Calculated properties

Task: estimate the SevenNet-l3i5 (machine-learned potential) result for Sn_Ti in Hf2TiCN2 [P-3m1, no. 164] (1-in-4 replacement).
Answer: substitution energy 5.20 eV

Q: What does PET-OMat-S (machine-learned potential) give for Se_P in gallium phosphide (GaP) [I-4m2, no. 119] (doped at 1 in 16, biaxially strained by +2.4% in the (001) plane)?
A: The substitution energy is -0.07 eV.

Q: What does PBEsol give for Ca substituting for Sr in SrAl4 [I4/mmm] (1 in 5) (remark: doubtful: it includes the strain energy of another functional's geometry)?
A: The substitution energy is 0.33 eV.

Q: What does PBEsol give for Hf_In (site 2 of 2) in In2GaSb3 [P3m1, no. 156] (1-in-8 replacement)?
A: The substitution energy is 1.19 eV.

Task: estimate the WC result for Zn substituting for Li in LiCl [R-3m] (under +1% of biaxial strain in the (111) plane, 1 in 16) (remark: doubtful: it includes the strain energy of another functional's geometry).
Answer: substitution energy 4.22 eV

Q: What does PBE give for Si_As in LiAsSe2 [C2/m, no. 12] (1-in-8 replacement) (remark: doubtful: it includes the strain energy of another functional's geometry)?
A: The substitution energy is 0.10 eV.

Task: estimate the PBE result for Lu_Zr in ZrPtGe [F-43m, no. 216] (1-in-8 replacement).
Answer: substitution energy 0.49 eV

Q: What does PBEsol give for Br_Te (site 2 of 2) in Cd6SSe3Te2 [P3m1, no. 156] (1-in-6 replacement) (remark: doubtful)?
A: The substitution energy is 0.03 eV.

Q: What does rev-vdW-DF2 give for F substituting for O in CuO [P42/mmc] (1 in 16) (remark: doubtful: it includes the strain energy of another functional's geometry)?
A: The substitution energy is -0.38 eV.

Task: estimate the SCAN result for Zr_Ta in TaNb3 [Fm-3m, no. 225] (1-in-8 replacement) (remark: doubtful: it includes the strain energy of another functional's geometry).
Answer: substitution energy 0.37 eV

Q: What does PBE give for Na_Hf in HfNb2CN2 [P-3m1, no. 164] (1-in-4 replacement) (remark: doubtful: it includes the strain energy of another functional's geometry)?
A: The substitution energy is 1.46 eV.

Task: estimate the PBE result for P_As in rock salt tin arsenide [Fm-3m, no. 225] (1-in-16 replacement).
Answer: substitution energy 0.14 eV

Task: estimate the r2SCAN+D3(BJ) result for Pb substituting for Bi (site 1 of 3) in Bi3SbSe3Te3 [P1] (1 in 9) (remark: doubtful).
Answer: substitution energy 0.03 eV

Q: What does SCAN give for Sb_S in a sheet of ZrSSe (1-in-12 replacement) (remark: doubtful: it includes the strain energy of another functional's geometry)?
A: The substitution energy is 3.51 eV.

Q: What does PBE give for Se_Sb in gallium antimonide (GaSb) (1-in-16 replacement)?
A: The substitution energy is -0.10 eV.

Task: estimate the SevenNet-0 (machine-learned potential) result for F substituting for C (site 4 of 4) in Si2C3 [I-4m2] (1 in 30).
Answer: substitution energy -1.27 eV

Q: What does PBE+D3(BJ) give for Fe_Mo (site 1 of 4) in Mo4S5Se3 [P3m1, no. 156] (1-in-12 replacement)?
A: The substitution energy is 2.56 eV.

Q: What does PET-OMat-S (machine-learned potential) give for Sb substituting for Te (site 2 of 3) in Pt4S2Se3Te3 [P3m1] (1 in 9) (remark: doubtful: it includes the strain energy of another functional's geometry)?
A: The substitution energy is -0.04 eV.

Task: estimate the r2SCAN+D4 result for As_Se in BiSbSeTe2 [R3m, no. 160] (1-in-7 replacement) (remark: doubtful: it includes the strain energy of another functional's geometry).
Answer: substitution energy 1.34 eV

Task: estimate the PET-MAD-S 1.6 (machine-learned potential) result for Zr substituting for Hf in C14 HfAl2 [P63/mmc] (1 in 12).
Answer: substitution energy -0.32 eV

Task: estimate the LAK result for Br_Cl in sodium chloride (NaCl) (1-in-16 replacement) (remark: doubtful: it includes the strain energy of another functional's geometry).
Answer: substitution energy 0.50 eV

Task: estimate the PBEsol result for Ga_Sn (next to 1 Ge and 3 Si) in Sn2GeSi [R3m, no. 160] (1-in-14 replacement) (remark: doubtful).
Answer: substitution energy 0.03 eV

Task: estimate the PBEsol result for N_O (site 1 of 4) in Y2TaNbO8 [C2, no. 5] (1-in-16 replacement).
Answer: substitution energy 5.30 eV

Q: What does PET-OMAD-S (machine-learned potential) give for Te_P in molybdenum phosphide (MoP) [P3m1, no. 156] (1-in-18 replacement)?
A: The substitution energy is 3.25 eV.